Relaxed structures from a DFT study of interstitial Zn at the perfect screw dislocation in Si (Fd-3m)

They can include metastable forms and reference structures, such as a clean host or a free molecule. Learned potentials proposed many of the starting structures, and made any amorphous part.

The defect in the dipole's cell (Si576Zn, charge +1, net moment 1 μB), relaxed in r2SCAN:
577
Lattice="20.3435 -18.8596 1.9249 19.8426 18.8596 -1.9245 0 0 15.3992" pbc="T T T"
Si 28.89 9.817 -0.957
Si 13.283 8.967 -0.692
Si 26.657 9.074 -0.73
Si 13.277 6.611 -0.626
Si 15.503 9.773 -0.551
Si 24.413 13.01 -0.575
Si 17.763 5.876 -0.46
Si 24.437 5.93 -0.53
Si 19.974 9.039 -0.492
Si 22.195 9.845 -0.534
Si 15.504 12.131 -0.519
Si 22.19 12.203 -0.483
Si 19.981 6.683 -0.449
Si 17.722 12.933 -0.444
Si 17.79 3.522 -0.319
Si 17.701 15.288 -0.313
Si 19.912 16.106 -0.291
Si 13.569 -0.453 0.049
Si 15.733 0.363 -0.027
Si 39.054 0.387 0.017
Si 19.848 18.457 -0.042
Si 5.598 0.442 0.082
Si 24.646 -3.499 0.396
Si 13.503 -2.811 0.36
Si 5.486 2.786 0.359
Si 34.512 3.466 0.387
Si 26.873 -2.69 0.531
Si 32.282 2.644 0.509
Si 11.318 -3.701 0.644
Si 7.718 3.509 0.608
Si 11.306 -6.02 0.718
Si 7.71 5.884 0.703
Si 29.134 -6.666 0.837
Si 30.016 6.665 0.841
Si 30.02 9.027 0.919
Si 9.055 -6.684 1.044
Si 9.924 6.653 1.049
Si 9.924 9.018 0.968
Si 31.34 -5.88 1.18
Si 27.756 3.636 1.22
Si 27.772 5.972 1.165
Si 12.157 9.767 1.184
Si 25.544 9.853 1.238
Si 31.334 -3.483 1.258
Si 12.203 2.678 1.349
Si 14.41 5.843 1.343
Si 25.545 12.216 1.301
Si 6.764 -2.664 1.378
Si 16.631 6.645 1.439
Si 23.321 6.709 1.406
Si 16.627 9.001 1.388
Si 23.318 9.066 1.373
Si 18.847 9.806 1.431
Si 14.377 12.916 1.39
Si 4.546 -3.487 1.5
Si 33.575 -2.798 1.53
Si 25.562 2.797 1.53
Si 14.424 3.485 1.491
Si 21.102 5.905 1.483
Si 18.84 12.161 1.474
Si 21.057 12.968 1.464
Si 10.285 -0.549 1.603
Zn 30.076 -0.332 1.556
Si 18.914 2.735 1.639
Si 21.125 3.549 1.616
Si 21.03 15.322 1.603
Si 33.424 -0.458 1.83
Si 23.369 -0.379 1.924
Si 2.196 0.418 1.908
Si 12.404 0.354 1.883
Si 18.984 0.385 1.907
Si 25.548 0.448 1.868
Si 35.67 0.369 1.913
Si 16.779 -0.432 1.956
Si 6.678 -0.339 2.028
Si 19.156 -16.12 2.182
Si 21.368 -15.304 2.202
Si 21.28 -3.539 2.211
Si 16.831 -2.785 2.186
Si 21.347 -12.949 2.333
Si 19.087 -6.7 2.338
Si 21.307 -5.894 2.35
Si 14.618 -3.589 2.29
Si 23.494 -2.724 2.26
Si 35.646 2.71 2.265
Si 4.361 3.576 2.284
Si 16.877 -12.223 2.372
Si 23.566 -12.146 2.408
Si 16.872 -9.863 2.423
Si 23.566 -9.787 2.441
Si 19.095 -9.058 2.381
Si 14.63 -5.944 2.42
Si 14.65 -13.027 2.461
Si 25.789 -6.62 2.516
Si 10.154 -2.773 2.512
Si 12.413 -9.091 2.621
Si 25.786 -8.979 2.578
Si 12.415 -6.742 2.63
Si 28.035 -3.472 2.585
Si 31.15 3.472 2.564
Si 28.027 -5.85 2.704
Si 8.813 2.868 2.654
Si 31.146 5.843 2.695
Si 8.711 0.562 2.932
Si 28.893 9.826 2.898
Si 7.935 -5.866 3.035
Si 11.058 5.849 3.041
Si 32.504 -6.737 3.096
Si 28.902 2.87 3.094
Si 26.662 6.708 3.145
Si 26.664 9.069 3.137
Si 7.946 -3.497 3.155
Si 30.227 -2.693 3.241
Si 11.061 3.482 3.182
Si 13.283 6.633 3.224
Si 13.279 8.994 3.155
Si 24.438 5.932 3.328
Si 15.504 9.78 3.295
Si 22.191 9.839 3.312
Si 15.5 12.137 3.325
Si 24.408 13 3.264
Si 34.711 -3.586 3.448
Si 28.727 0.577 3.368
Si 17.756 5.869 3.387
Si 19.975 6.677 3.397
Si 19.97 9.034 3.354
Si 22.187 12.196 3.363
Si 17.718 12.94 3.404
Si 3.396 -2.718 3.481
Si 15.563 2.697 3.474
Si 17.779 3.513 3.525
Si 24.451 3.578 3.458
Si 17.698 15.296 3.537
Si 36.924 -2.783 3.55
Si 22.241 2.767 3.562
Si 19.909 16.109 3.561
Si 3.244 -0.377 3.819
Si 26.675 -0.385 3.826
Si 36.86 -0.431 3.784
Si 15.604 0.355 3.83
Si 22.293 0.417 3.829
Si 39.073 0.387 3.831
Si 19.835 18.459 3.823
Si 13.379 -0.46 3.931
Si 20.102 -0.404 3.855
Si 5.408 0.437 3.897
Si 32.481 0.368 3.913
Si 22.494 -16.092 4.101
Si 18.027 -15.344 4.138
Si 17.949 -3.57 4.126
Si 20.16 -2.755 4.105
Si 13.489 -2.804 4.208
Si 5.473 2.795 4.209
Si 18.003 -12.988 4.276
Si 24.687 -12.93 4.335
Si 20.224 -12.182 4.266
Si 20.217 -9.825 4.308
Si 15.753 -6.728 4.332
Si 22.43 -6.665 4.301
Si 17.971 -5.925 4.257
Si 24.622 -3.504 4.253
Si 34.521 3.492 4.257
Si 13.535 -12.247 4.435
Si 15.755 -9.086 4.364
Si 22.439 -9.023 4.351
Si 24.652 -5.862 4.4
Si 26.845 -2.707 4.395
Si 30.404 -0.557 4.437
Si 32.298 2.693 4.405
Si 26.91 -12.149 4.506
Si 13.535 -9.891 4.5
Si 26.911 -9.793 4.518
Si 11.258 -3.526 4.458
Si 7.658 3.685 4.494
Si 11.265 -5.901 4.554
Si 7.669 6.003 4.568
Si 29.148 -6.68 4.691
Si 30.016 6.649 4.69
Si 29.14 -9.041 4.763
Si 9.93 9.024 4.819
Si 30.019 9.015 4.764
Si 9.05 -6.669 4.901
Si 9.922 6.665 4.893
Si 31.4 -6.011 5.007
Si 27.793 5.903 5.037
Si 31.432 -3.686 5.087
Si 27.793 3.533 5.133
Si 12.162 9.766 5.056
Si 25.531 9.87 5.082
Si 6.772 -2.695 5.198
Si 12.213 2.648 5.226
Si 14.408 5.832 5.19
Si 16.626 8.999 5.235
Si 23.312 9.068 5.223
Si 25.531 12.225 5.151
Si 14.389 12.908 5.25
Si 4.551 -3.502 5.337
Si 14.432 3.469 5.344
Si 21.095 5.908 5.331
Si 16.63 6.64 5.288
Si 23.312 6.711 5.256
Si 18.848 9.806 5.278
Si 18.843 12.163 5.319
Si 21.062 12.973 5.311
Si 33.613 -2.803 5.388
Si 25.568 2.783 5.386
Si 21.04 15.329 5.449
Si 8.69 0.532 5.452
Si 18.904 2.737 5.484
Si 21.115 3.553 5.463
Si 6.571 -0.372 5.732
Si 33.679 -0.449 5.724
Si 18.968 0.385 5.73
Si 25.606 0.439 5.732
Si 16.778 -0.434 5.757
Si 23.406 -0.38 5.788
Si 2.198 0.416 5.801
Si 35.841 0.366 5.78
Si 12.299 0.323 5.876
Si 19.162 -16.124 6.024
Si 21.375 -15.314 6.046
Si 16.823 -2.785 6.027
Si 14.613 -3.594 6.134
Si 21.278 -3.536 6.066
Si 23.491 -2.722 6.122
Si 35.68 2.706 6.11
Si 4.358 3.572 6.139
Si 21.351 -12.959 6.179
Si 16.883 -12.211 6.226
Si 19.097 -9.052 6.233
Si 19.087 -6.697 6.192
Si 21.306 -5.891 6.203
Si 14.661 -13.012 6.325
Si 23.571 -12.157 6.257
Si 16.875 -9.855 6.275
Si 23.562 -9.802 6.289
Si 14.63 -5.949 6.26
Si 12.406 -9.09 6.444
Si 25.79 -9.023 6.422
Si 12.407 -6.732 6.431
Si 25.782 -6.662 6.361
Si 28.01 -3.525 6.428
Si 8.821 2.754 6.361
Si 31.123 3.48 6.443
Si 10.163 -2.883 6.504
Si 28.011 -5.887 6.553
Si 31.136 5.851 6.556
Si 28.889 9.818 6.742
Si 10.266 -0.577 6.781
Si 7.917 -5.862 6.892
Si 30.435 -0.634 6.879
Si 11.041 5.845 6.884
Si 32.514 -6.742 6.987
Si 7.915 -3.497 7.032
Si 30.267 -2.944 6.959
Si 11.029 3.477 7.004
Si 26.644 6.737 6.961
Si 13.286 8.961 7.005
Si 26.653 9.084 6.966
Si 28.913 2.752 7.06
Si 13.279 6.607 7.071
Si 15.505 9.768 7.146
Si 24.41 13.013 7.121
Si 17.76 5.877 7.238
Si 24.432 5.931 7.171
Si 19.978 6.685 7.249
Si 19.971 9.042 7.206
Si 22.192 9.847 7.163
Si 15.509 12.124 7.178
Si 22.187 12.206 7.215
Si 34.728 -3.599 7.305
Si 3.414 -2.717 7.323
Si 15.578 2.708 7.333
Si 24.443 3.576 7.304
Si 17.725 12.931 7.256
Si 36.934 -2.785 7.412
Si 22.23 2.768 7.406
Si 17.788 3.523 7.379
Si 17.708 15.285 7.389
Si 19.917 16.105 7.41
Si 32.458 0.323 7.636
Si 13.568 -0.452 7.747
Si 3.369 -0.375 7.678
Si 20.059 -0.404 7.697
Si 26.654 -0.385 7.726
Si 36.903 -0.437 7.68
Si 15.733 0.365 7.67
Si 22.256 0.417 7.659
Si 39.083 0.389 7.706
Si 19.855 18.456 7.661
Si 5.594 0.441 7.78
Si 22.489 -16.091 7.959
Si 18.046 -15.336 7.985
Si 17.937 -3.566 7.974
Si 20.147 -2.755 7.954
Si 28.766 0.539 8.002
Si 18.015 -12.982 8.123
Si 20.232 -12.179 8.113
Si 22.432 -6.667 8.149
Si 17.962 -5.922 8.107
Si 24.633 -3.513 8.099
Si 13.503 -2.811 8.059
Si 5.484 2.785 8.058
Si 34.533 3.476 8.092
Si 24.688 -12.932 8.194
Si 20.221 -9.824 8.156
Si 15.751 -9.081 8.215
Si 22.442 -9.023 8.198
Si 15.743 -6.725 8.184
Si 24.655 -5.87 8.243
Si 26.853 -2.708 8.244
Si 32.316 2.655 8.22
Si 13.525 -12.229 8.289
Si 13.523 -9.864 8.349
Si 11.318 -3.701 8.343
Si 7.716 3.506 8.308
Si 26.904 -12.135 8.404
Si 26.906 -9.786 8.397
Si 11.306 -6.02 8.417
Si 7.709 5.88 8.403
Si 29.148 -6.689 8.542
Si 30.014 6.676 8.543
Si 29.143 -9.049 8.618
Si 30.021 9.034 8.618
Si 9.054 -6.683 8.742
Si 9.926 9.007 8.672
Si 9.924 6.645 8.75
Si 31.38 -5.964 8.878
Si 27.75 3.686 8.927
Si 27.762 6.008 8.863
Si 12.166 9.738 8.894
Si 25.539 9.865 8.933
Si 31.394 -3.614 8.957
Si 12.203 2.679 9.05
Si 14.408 5.847 9.047
Si 25.542 12.225 8.997
Si 6.762 -2.663 9.078
Si 16.631 6.645 9.14
Si 23.316 6.713 9.105
Si 16.626 9.001 9.09
Si 23.315 9.07 9.072
Si 18.846 9.806 9.133
Si 14.387 12.898 9.094
Si 4.543 -3.484 9.198
Si 33.603 -2.817 9.23
Si 25.566 2.794 9.229
Si 14.423 3.488 9.193
Si 21.098 5.908 9.182
Si 18.839 12.161 9.177
Si 21.056 12.968 9.166
Si 10.285 -0.548 9.302
Si 18.909 2.738 9.339
Si 21.12 3.553 9.316
Si 21.029 15.322 9.308
Si 33.569 -0.468 9.532
Si 23.331 -0.382 9.625
Si 2.2 0.417 9.61
Si 12.405 0.355 9.583
Si 18.971 0.388 9.612
Si 25.498 0.436 9.558
Si 35.764 0.361 9.616
Si 16.77 -0.431 9.658
Si 6.674 -0.339 9.727
Si 19.165 -16.12 9.878
Si 21.374 -15.304 9.901
Si 21.273 -3.541 9.91
Si 16.828 -2.784 9.887
Si 21.349 -12.95 10.032
Si 19.086 -6.7 10.038
Si 21.304 -5.895 10.049
Si 14.617 -3.588 9.99
Si 23.483 -2.725 9.958
Si 35.673 2.705 9.961
Si 4.361 3.574 9.985
Si 16.885 -12.217 10.072
Si 23.567 -12.149 10.107
Si 16.875 -9.859 10.123
Si 23.564 -9.792 10.14
Si 19.097 -9.056 10.08
Si 14.63 -5.942 10.12
Si 14.663 -13.021 10.163
Si 25.787 -6.635 10.213
Si 10.154 -2.772 10.21
Si 31.16 3.496 10.25
Si 12.414 -9.087 10.321
Si 25.784 -8.989 10.277
Si 12.416 -6.739 10.329
Si 28.037 -3.508 10.273
Si 28.024 -5.874 10.398
Si 8.812 2.867 10.355
Si 31.156 5.86 10.392
Si 28.79 0.575 10.489
Si 8.709 0.561 10.631
Si 28.892 9.835 10.596
Si 7.934 -5.863 10.733
Si 11.058 5.847 10.745
Si 32.522 -6.778 10.81
Si 28.915 2.881 10.764
Si 26.649 6.744 10.833
Si 26.657 9.094 10.833
Si 7.946 -3.495 10.853
Si 30.269 -2.833 10.851
Si 11.06 3.481 10.884
Si 13.282 6.631 10.935
Si 13.278 8.993 10.873
Si 24.435 5.938 11.024
Si 15.505 9.776 11.001
Si 22.191 9.84 11.013
Si 15.5 12.132 11.034
Si 24.408 13 10.966
Si 34.724 -3.608 11.146
Si 24.45 3.583 11.149
Si 17.755 5.87 11.089
Si 19.974 6.678 11.098
Si 19.97 9.034 11.056
Si 22.187 12.197 11.064
Si 17.718 12.939 11.111
Si 3.395 -2.718 11.184
Si 15.562 2.699 11.175
Si 17.778 3.514 11.228
Si 17.694 15.294 11.246
Si 36.932 -2.79 11.255
Si 22.24 2.771 11.26
Si 19.905 16.108 11.268
Si 26.772 -0.337 11.429
Si 3.241 -0.378 11.525
Si 36.892 -0.438 11.502
Si 15.602 0.357 11.534
Si 22.28 0.422 11.53
Si 32.554 0.365 11.53
Si 39.093 0.385 11.547
Si 19.835 18.457 11.541
Si 30.454 -0.603 11.615
Si 13.378 -0.458 11.633
Si 20.093 -0.402 11.559
Si 5.406 0.437 11.601
Si 22.495 -16.093 11.802
Si 18.043 -15.34 11.837
Si 17.95 -3.569 11.827
Si 20.16 -2.753 11.806
Si 24.637 -3.488 11.939
Si 13.49 -2.802 11.909
Si 5.472 2.795 11.911
Si 34.536 3.493 11.943
Si 18.012 -12.984 11.975
Si 24.686 -12.932 12.035
Si 20.231 -12.177 11.967
Si 20.222 -9.82 12.007
Si 22.444 -9.017 12.05
Si 15.755 -6.724 12.032
Si 22.437 -6.658 11.998
Si 17.973 -5.923 11.957
Si 13.543 -12.235 12.132
Si 15.759 -9.08 12.063
Si 24.66 -5.851 12.093
Si 26.858 -2.666 12.052
Si 32.319 2.686 12.068
Si 26.909 -12.153 12.206
Si 13.541 -9.883 12.199
Si 26.908 -9.799 12.218
Si 11.258 -3.523 12.158
Si 7.657 3.685 12.195
Si 11.266 -5.897 12.253
Si 7.669 6.004 12.269
Si 29.144 -6.693 12.388
Si 30.021 6.667 12.38
Si 29.138 -9.05 12.464
Si 9.927 9.027 12.522
Si 30.021 9.027 12.461
Si 9.05 -6.662 12.6
Si 9.921 6.667 12.596
Si 31.399 -6.038 12.706
Si 27.791 5.939 12.707
Si 31.413 -3.721 12.758
Si 27.787 3.585 12.759
Si 12.153 9.782 12.771
Si 25.531 9.871 12.788
Si 6.773 -2.696 12.899
Si 12.213 2.648 12.928
Si 14.409 5.83 12.896
Si 16.627 8.999 12.94
Si 23.313 9.068 12.924
Si 25.532 12.225 12.855
Si 4.552 -3.503 13.039
Si 14.432 3.468 13.048
Si 21.096 5.908 13.032
Si 16.63 6.64 12.991
Si 23.313 6.712 12.956
Si 18.849 9.805 12.981
Si 18.845 12.162 13.023
Si 14.38 12.912 12.954
Si 21.064 12.972 13.013
Si 33.594 -2.832 13.068
Si 25.579 2.798 13.075
Si 8.69 0.532 13.152
Si 18.906 2.737 13.185
Si 21.117 3.553 13.163
Si 21.041 15.328 13.152
Si 33.655 -0.48 13.394
Si 6.572 -0.372 13.433
Si 18.971 0.386 13.436
Si 25.665 0.451 13.358
Si 16.78 -0.434 13.461
Si 23.445 -0.37 13.458
Si 2.198 0.415 13.512
Si 35.818 0.357 13.479
Si 12.299 0.323 13.578
Si 19.167 -16.125 13.728
Si 21.378 -15.313 13.749
Si 16.825 -2.783 13.728
Si 14.615 -3.592 13.835
Si 21.29 -3.529 13.763
Si 23.507 -2.712 13.811
Si 35.671 2.699 13.807
Si 4.358 3.575 13.841
Si 21.353 -12.957 13.881
Si 16.888 -12.208 13.924
Si 19.101 -9.048 13.933
Si 19.093 -6.692 13.892
Si 21.314 -5.885 13.901
Si 14.667 -13.009 14.02
Si 23.572 -12.155 13.958
Si 16.88 -9.851 13.975
Si 23.564 -9.799 13.989
Si 14.632 -5.945 13.96
Si 12.409 -9.082 14.142
Si 25.791 -9.017 14.12
Si 12.409 -6.726 14.13
Si 25.782 -6.655 14.055
Si 27.997 -3.507 14.09
Si 30.376 -0.603 14.055
Si 8.821 2.755 14.061
Si 31.157 3.505 14.101
Si 28.006 -5.872 14.239
Si 10.163 -2.882 14.204
Si 31.146 5.869 14.243
Si 10.265 -0.577 14.482
Si 7.918 -5.862 14.593
Si 30.24 -2.875 14.575
Si 11.041 5.846 14.585
Si 32.497 -6.716 14.704
Si 7.916 -3.497 14.733
Si 28.925 2.857 14.665
Si 11.029 3.478 14.705
Si 26.653 6.723 14.661
Si 34.704 -3.594 15.003
Si 3.415 -2.719 15.025
Si 15.581 2.704 15.033
Si 24.448 3.576 14.996
Si 36.914 -2.783 15.116
Si 28.75 0.594 15.137
Si 22.238 2.767 15.103
Si 32.312 0.314 15.244
Si 22.296 0.416 15.346
Si 3.374 -0.376 15.383
Si 20.086 -0.402 15.393
Si 26.664 -0.368 15.4
Si 36.86 -0.434 15.394
Si 22.489 -16.091 15.663
Si 18.039 -15.34 15.685
Si 17.944 -3.563 15.673
Si 20.157 -2.752 15.652
Si 18.012 -12.985 15.823
Si 20.231 -12.178 15.813
Si 22.438 -6.66 15.849
Si 17.967 -5.918 15.806
Si 24.689 -12.929 15.895
Si 20.223 -9.822 15.856
Si 15.755 -9.077 15.914
Si 22.445 -9.018 15.898
Si 15.747 -6.721 15.883
Si 24.662 -5.859 15.94
Si 13.533 -12.218 15.982
Si 13.527 -9.856 16.046
Si 26.904 -12.128 16.105
Si 26.906 -9.777 16.096
Si 29.141 -9.033 16.317
